Computed values

a-InGaZnO4 terminated by OH at an areal density of 6.9 nm⁻², band of the O-H stretch of OH bonded to Ga (one mode per cell) at the reacting site before the step O-H* + Si(OEt)4 → O-Si(OEt)3* + EtOH, lateral cell size 1.2 nm² by PBEsol (remark: not checked against measurements; one small patch, and a learned potential made the glass) => IR intensity per cell from the dynamic dipole normal to the surface 14 km/mol
low-cristobalite SiO2(101) (single-silanol coverage: 4.9 nm⁻²), band of the Si-O stretch of OH bonded to Hf and Si (one mode per cell) at the reacting site before the step O-HfCl3* + H2O2 → O-HfCl2(OOH)* + HCl (earlier: HfCl4 binds at O-H and loses Cl as HCl), lateral cell size 1.6 nm² by PBEsol (remark: not checked against measurements; less sure, as it couples to atoms that were held; rough, from few k-points) => infrared band strength per cell, summed over the two in-plane axes 490 km/mol
otherwise H-covered Si(001)-2×1, band of the Ge-H stretch of GeH bonded to Cl and two Si (one mode per cell) at the reacting site before the step Cl* + H* → HCl(g) (with one atom from each of two neighbouring top atoms that aren't dimerised (GeH-Cl and GeH-H); each site atom also has an outer H), 2.4 nm² cell by r2SCAN+rVV10 (remark: not checked against measurements) => IR intensity per cell from the dynamic dipole normal to the surface 0.2 km/mol
β-Si3N4(0001) with 6.0 NH2 and 6.0 NH per nm², band of the symmetric N-H stretch of weakly hydrogen-bonded NH2 bonded to Si (one mode per cell) at the reacting site before the step N-H* + SiCl4 → N-SiCl3* + HCl, 1.5 nm² cell by r2SCAN+rVV10 (remark: not checked against measurements) => IR intensity per cell from the dynamic dipole normal to the surface 0.0 km/mol